First-principles data

aqueous cleavage of the Hf-O bond of Hf(OH)3-OTi(OH)3 (a cluster model of doped or mixed HfO2) by acid hydrolysis with H3O⁺, hydrolysis in 1 M etchant with 3 extra explicit solvent waters; ωB97M-V/SMD//B3LYP-D4 (remark: this method missed its lab check; the metal has fewer neighbors than in many solids, so may react far more easily than its film; the metal may hold too few waters; ωB97M-V's barriers on metals are below measured ones; forms with a further bridge, which can be much lower, were left out); electronic part (gas phase) of the Gibbs activation barrier at 25 °C: 102.5 kJ/mol; continuum solvation contribution to ΔG‡ at 25 °C: -31.8 kJ/mol; vibrational zero-point term in the activation Gibbs energy at T = 25 °C: 0.8 kJ/mol; thermal enthalpy contribution to the Gibbs free energy of activation at 25 °C: -4.6 kJ/mol; −TΔS‡ at 25 °C: 8.8 kJ/mol
splitting of the silicon model compound Si(SiH3)2(OH)-SiH3 at the Si-Si bond by the H2F3⁻ anion in water, with 3 extra explicit water molecules and 1 M etchant, via an associative route; ωB97M-V/SMD//B3LYP-D4 (remark: this method missed its lab check); electronic part (gas phase) of the Gibbs activation barrier at 25 °C: -45.3 kJ/mol; continuum solvation contribution to ΔG‡ at 25 °C: 64.5 kJ/mol; vibrational zero-point term in the activation Gibbs energy at T = 25 °C: 3.1 kJ/mol; thermal enthalpy contribution to the Gibbs free energy of activation at 25 °C: 0.4 kJ/mol; −TΔS‡ at 25 °C: 54.4 kJ/mol
the aqueous cleavage of the V-O bond of VO(OH)2-OVO(OH)2 (a cluster model of V2O5) by OH⁻, 3 further explicit waters, etchant at 1 mol/L, hydrolysis; ωB97M-V/SMD//B3LYP-D4 (remark: this method missed its lab check; the metal has fewer neighbors than in many solids, so may react far more easily than its film; the metal may hold too few waters; ωB97M-V's barriers on metals are below measured ones; forms with a further bridge, which can be much lower, were left out); electronic part (gas phase) of the Gibbs activation barrier at 25 °C: 54.4 kJ/mol; continuum solvation contribution to ΔG‡ at 25 °C: -3.3 kJ/mol; vibrational zero-point term in the activation Gibbs energy at T = 25 °C: -7.0 kJ/mol; thermal enthalpy contribution to the Gibbs free energy of activation at 25 °C: 1.4 kJ/mol; −TΔS‡ at 25 °C: -5.5 kJ/mol
breaking of the Si-N bond in a cluster model of SiCN, Si(OH)3-N(CH3)2, on reaction with OH⁻ in the aqueous phase, with 3 extra explicit water molecules and 1 M etchant, via an associative route; ωB97M-V/SMD//B3LYP-D4 (remark: this method missed its lab check; ωB97M-V's Si-N barriers are far below those from measured etch rates); electronic part (gas phase) of the Gibbs activation barrier at 25 °C: 31.8 kJ/mol; continuum solvation contribution to ΔG‡ at 25 °C: 10.3 kJ/mol; vibrational zero-point term in the activation Gibbs energy at T = 25 °C: -1.4 kJ/mol; thermal enthalpy contribution to the Gibbs free energy of activation at 25 °C: -5.5 kJ/mol; −TΔS‡ at 25 °C: 13.0 kJ/mol
breaking of the B-N bond in a cluster model of SiBN, B(OH)2-NHSiH3, on reaction with HF2⁻ in the aqueous phase, with 3 extra explicit water molecules and 1 M etchant, via an associative route; ωB97M-V/SMD//B3LYP-D4 (remark: this method missed its lab check); electronic part (gas phase) of the Gibbs activation barrier at 25 °C: -39.2 kJ/mol; continuum solvation contribution to ΔG‡ at 25 °C: 49.4 kJ/mol; vibrational zero-point term in the activation Gibbs energy at T = 25 °C: 5.7 kJ/mol; thermal enthalpy contribution to the Gibbs free energy of activation at 25 °C: 0.7 kJ/mol; −TΔS‡ at 25 °C: 50.3 kJ/mol
aqueous cleavage of the Si-O bond of Si(CH2Cl)(OH)2-OSiH3 (a cluster model of a low-k film or a silane's monolayer) by water (helped by H3PO4), with 3 extra explicit water molecules and 1 M etchant, via an associative route; ωB97M-V/SMD//B3LYP-D4 (remark: this method missed its lab check); electronic part (gas phase) of the Gibbs activation barrier at 25 °C: -65.9 kJ/mol; continuum solvation contribution to ΔG‡ at 25 °C: 75.5 kJ/mol; vibrational zero-point term in the activation Gibbs energy at T = 25 °C: 15.7 kJ/mol; thermal enthalpy contribution to the Gibbs free energy of activation at 25 °C: -7.3 kJ/mol; −TΔS‡ at 25 °C: 72.8 kJ/mol
the aqueous oxidation of the Ge-Si bond of GeH(SiH3)(OH)-SiH3 (a cluster model of SiGe) by peracetic acid, 3 further explicit waters, etchant at 1 mol/L, multistep oxidation; ωB97M-V/SMD//B3LYP-D4 (remark: this method missed its lab check; ωB97M-V's barriers for Ge and SiGe are far above those from measured etch rates); electronic part (gas phase) of the Gibbs activation barrier at 25 °C: 45.7 kJ/mol; continuum solvation contribution to ΔG‡ at 25 °C: -30.2 kJ/mol; vibrational zero-point term in the activation Gibbs energy at T = 25 °C: 3.7 kJ/mol; thermal enthalpy contribution to the Gibbs free energy of activation at 25 °C: -2.6 kJ/mol; −TΔS‡ at 25 °C: 59.5 kJ/mol
the aqueous cleavage of the Ge-O bond of GeF3-OGe(OH)3 (a cluster model of GeO2) by HF with H3O⁺, 3 further explicit waters, etchant at 1 mol/L, its parts already together, associative path; ωB97M-V/SMD//B3LYP-D4 (remark: this method missed its lab check); electronic part (gas phase) of the Gibbs activation barrier at 25 °C: 42.5 kJ/mol; continuum solvation contribution to ΔG‡ at 25 °C: -3.3 kJ/mol; vibrational zero-point term in the activation Gibbs energy at T = 25 °C: -0.9 kJ/mol; thermal enthalpy contribution to the Gibbs free energy of activation at 25 °C: -3.1 kJ/mol; −TΔS‡ at 25 °C: 5.4 kJ/mol